{"formula": "monoclinic Mg2 N3 Ta1", "sg": "C2/m", "xc": "r2SCAN shifted to the HSE06 gap", "refractive index at 589 nm (nearly perpendicular to the ab plane)": 2.69, "refractive index at 589 nm (along b)": 2.88, "refractive index at 589 nm (at 4° from a)": 2.90}